First-principles data

H2OF3 [P2] / the Bethe-Salpeter equation for an X-ray absorption spectrum (on r2SCAN's bands) / cross-section at the first peak of the O K edge by the Bethe-Salpeter equation: 7.974 Mb